When an N dangling bond (backed by three Ga) with added H near the interface of Al2O3 on GaN(0001) (1.2 Å deep in GaN, interface 2, N-face (000$\bar{1}$) GaN/Al$_{2}$O$_{3}$) is calculated with HSE06 (remark: one site in one model; a lower structure may be missing; not checked against measurements), the binding energy (positive if bound) relative to interstitial H 5.1 Å into the GaN (Fermi level at the VBM of GaN) is 1.75 eV, the binding energy (positive if bound) relative to interstitial H 5.1 Å into the GaN (Fermi level at mid-gap of GaN) is 3.03 eV and the binding energy (positive if bound) relative to interstitial H 5.1 Å into the GaN (Fermi level at the CBM of GaN) is 2.34 eV.
We ran PBEsol on the band of the symmetric N-H stretch of NH2 bonded to Hf and N (one mode per cell) at the reacting site after the step O-HfCl3* + N2H4 → O-HfCl2(NHNH2)* + HCl (earlier: HfCl4 binds at O-H and loses Cl as HCl) on hydroxylated α-cristobalite SiO$_{2}$(101) (single silanols, 4.9 OH/nm²) (in-plane cell area of 1.6 nm²) (remark: the product may have lower forms) and found that its d$_{avg}$ of the bonds involved in the stretching mode is 1.026 angstrom.